Simulation summary

## amorphous SiO2 with 4.1 OH per 100 Å² of surface, reaction O-H* + SiMe3Cl → O-SiMe3* + HCl (SiMe3Cl = chlorotrimethylsilane), A = 1.45 nm², P = 10 Pa
transition-state theory on optB88-vdW//r2SCAN+rVV10 results
remark: r2SCAN+rVV10 missed its lab check on sticking probabilities; one patch of a glass that a learned potential made; the slab has a lower form
log10 of the net turnover frequency in s⁻¹ at 150 °C, neglecting competing reactions: -7.1
log10 of the net turnover frequency in s⁻¹ at 250 °C, neglecting competing reactions: -5.8
log10 of the net turnover frequency in s⁻¹ at 350 °C, neglecting competing reactions: -5.0
log10 of the net turnover frequency in s⁻¹ at 450 °C, neglecting competing reactions: -4.4

## amorphous Si3N4 film surface with NH2 and NH site densities of 4.3 and 4.3 nm⁻², respectively, reaction N-H* + SiH2(NEt2)2 → N-SiH(NEt2)2* + H2 (SiH2(NEt2)2 = bis(diethylamino)silane), A = 2.33 nm², P = 10 Pa
transition-state theory on ωB97M-V//r2SCAN+rVV10 results
remark: r2SCAN+rVV10 missed its lab check on sticking probabilities; its edge-sharing tetrahedra may be unusually reactive; one patch of a glass that a learned potential made; the slab has a lower form; with estimated vibrations
log10 of the net turnover frequency in s⁻¹ at 150 °C, neglecting competing reactions: -10.0
log10 of the net turnover frequency in s⁻¹ at 250 °C, neglecting competing reactions: -8.7
log10 of the net turnover frequency in s⁻¹ at 350 °C, neglecting competing reactions: -7.7
log10 of the net turnover frequency in s⁻¹ at 450 °C, neglecting competing reactions: -7.0

## bare ruthenium(0001), reaction Ru(EtCp)(NC4H4) → Ru(EtCp)* + NC4H4* (Ru(EtCp)(NC4H4) = (ethylcyclopentadienyl)(pyrrolyl)ruthenium) at a full inhibitor layer of acetylacetone (enol) (bound by Hacac → C5H7O2* + ½ H2; 2.5 per nm²), less one molecule per cell,, A = 1.57 nm², P = 10 Pa
transition-state theory on optB88-vdW//r2SCAN+rVV10 results
remark: not checked against measurements; the inhibitors move aside, over an unknown barrier; the product can fall back, so it assumes a further step that takes 1 s; with estimated vibrations
log10 of the net turnover frequency in s⁻¹ at 150 °C, neglecting competing reactions: 3.8
log10 of the net turnover frequency in s⁻¹ at 250 °C, neglecting competing reactions: 2.7
log10 of the net turnover frequency in s⁻¹ at 350 °C, neglecting competing reactions: 0.2